Calculations on a Zn atom (bonded to 4 O at 1.93 to 2.12 Å) in a-InGaZnO4 model prepared by cooling at 270 K/ps (sample 1, generated by quenching, no defect introduced) with r2SCAN with semicore states (remark: such values missed their lab check; a learned potential made the glass) yield a quadrupole coupling C_Q of ⁶⁷Zn of 22.2 MHz.